Q: What does HSE give for orthorhombic intermetallic TaNbPt3 [Cmcm, orthorhombic]?
A: The formation enthalpy is -0.74 eV atom⁻¹.

Q: What does GGA-PBEsol give for rhombohedral La2PTe [R-3m, rhombohedral]?
A: The formation enthalpy is -1.66 eV atom⁻¹.

Q: What does rVV10 give for Co2AsPO8 [P-1]?
A: The formation enthalpy is -1.35 eV atom⁻¹.

Q: What does r²SCAN give for tetragonal NaGaSnO4 (sodium gallium tin oxide) [I-4, tetragonal]?
A: The formation enthalpy is -1.84 eV atom⁻¹.

Task: estimate the MACE-MPA-0 (machine-learned potential) result for cubic intermetallic Cu7Sn [Fm-3m, cubic].
Answer: formation enthalpy 0.03 eV atom⁻¹

Task: estimate the PET-MAD-S 1.6 (machine-learned potential) result for orthorhombic GaInBAs3 [Imm2, orthorhombic].
Answer: formation enthalpy -0.09 eV atom⁻¹

Task: estimate the GGA-PBEsol result for orthorhombic intermetallic MgZn2Ga3 [Cmmm, orthorhombic].
Answer: formation enthalpy -0.03 eV atom⁻¹

Task: estimate the MACE-MPA-0 (machine-learned potential) result for tetragonal MnAu3S4 (manganese gold sulfide) [I-42m, tetragonal] (remark: doubtful: it relaxed to a cell whose proportions differ from the given one's by over 8%).
Answer: formation enthalpy -0.07 eV atom⁻¹

Task: estimate the SevenNet-l3i5 (machine-learned potential) result for tetragonal LaTeSe2O [P4/nmm, tetragonal].
Answer: formation enthalpy -1.58 eV atom⁻¹

In experiments on NaHSe (II, R-3m), the formation enthalpy is -0.402 eV/atom.
Q: What does GGA-PBEsol give for rhombohedral NaHSe [R3m, rhombohedral]?
A: The formation enthalpy is -0.58 eV atom⁻¹.

Q: What does DFT-LDA give for rhombohedral ordered HgS0.8Se0.2 [R3m, rhombohedral]?
A: The formation enthalpy is -0.26 eV atom⁻¹.

Q: What does DFT-LDA give for rhombohedral Zn2Ni3Si (zinc nickel silicide) [R-3m, rhombohedral]?
A: The formation enthalpy is -0.35 eV atom⁻¹.

Q: What does LAK give for cubic AlWSrBaO6 [F-43m, cubic]?
A: The formation enthalpy is -2.96 eV atom⁻¹.

Task: estimate the DFT-LDA result for trigonal Na3HF2 [P-3m1, trigonal].
Answer: formation enthalpy -2.01 eV atom⁻¹

Q: What does r²SCAN give for orthorhombic In2GaZnAu4La2 [C222, orthorhombic]?
A: The formation enthalpy is -0.66 eV atom⁻¹.

Q: What does DFT-LDA give for monoclinic Mg6SSe5 [C2/m, monoclinic]?
A: The formation enthalpy is -1.26 eV atom⁻¹.